First-principles data

* monoclinic K3Bi2(PO4)3 in C2/c: DFT (r2SCAN) shear modulus 33.5 GPa, E 83.7 GPa, Poisson coefficient 0.25, density 4.79 g cm⁻³, B 52.8 GPa, universal anisotropy index A^U 0.68
* tetragonal Sr4Ti3O10 in I4/mmm: DFT (r2SCAN) shear modulus 99.1 GPa, E 247 GPa, Poisson coefficient 0.25, density 5.06 g cm⁻³, B 162 GPa, universal anisotropy index A^U 0.04